Task: estimate the HSE06@PBE result for Ga$_4$HgS$_8$Zn in C2 (at 6 GPa).
Answer: theoretical band gap 2.87 eV

Task: estimate the EAM (force field) result for CoNiAl3 in R3m.
Answer: shear modulus (Hill average) 60.71 GPa, Young's modulus (Hill average) 156.6 GPa, elastic constant C11 256.6 GPa, elastic constant C12 110.5 GPa, elastic constant C13 58.62 GPa and elastic constant C33 180.8 GPa

Q: What does DFT-PBE give for EuHgInNa in P4/nmm?
A: The density is 7.229 g/cm³, the mean distance to the nearest neighbour is 3.306 Å, the lattice constant a is 5.332 Å, the lattice constant c is 7.924 Å and the mean distance from the Eu site to its 14 nearest neighbours is 3.541 Å.

Task: estimate the PBEsol0 result for Br$_4$Cu$_2$Hg in I-42m.
Answer: theoretical smallest direct gap 1.668 eV